crystal & space group & system & method & result \\
\hline
ScB₃N₄ & Imm2 & - & PBE+D3(BJ) & mean atomic volume 10 Å3/atom \\
cubic perovskite lead metastannate & - & at 5 gigapascals & rVV10 & bulk modulus B 174 GPa \\